Calculated properties

Nb2VS3Se3 in P3m1
functional: r2SCAN+D3(BJ)
E_form: -1.05 eV per atom

Be2Si2BiAs3 in C2
functional: PBEsol+D3(BJ)
computed E_gap: 0.46 eV

CdSn2Se3 in I4/mmm
functional: TPSS
computed E_gap: 0.00 eV

In2B2N3As in Imm2
functional: AM05
remark: doubtful: it includes the strain energy of another functional's geometry
E_form: 0.06 eV per atom

B19 RhMo, +2% biaxial strain in the (100) plane
functional: SevenNet-0 (machine-learned potential)
energy difference ΔE with respect to the unstrained lattice: 12.89 meV per atom
average in-plane stress (tensile positive): 6.712 GPa

MgZnSiAl2 in I4mm, +2% uniaxial strain along [110]
functional: PBEsol
remark: doubtful
index of refraction at 193 nm: 0.295

In3Rh4Sc in R-3m, +4.5% shear strain between [1-100] and [0001]
functional: PBEsol
remark: doubtful: the average over energy may be far from the value at the Fermi level itself, and can even change the other way
N(E) within ~0.2 eV of EF: 0.486 states/eV per atom

ZrPo in P63/mmc, +1.5% uniaxial strain along [1-100]
functional: r2SCAN+SOC
computed E_gap: 0.00 eV